| compound | space group | functional | electronic DOS at the Fermi energy [per eV per atom] |
|---|---|---|---|
| La5ON4 | Immm | r²SCAN | 0.18 |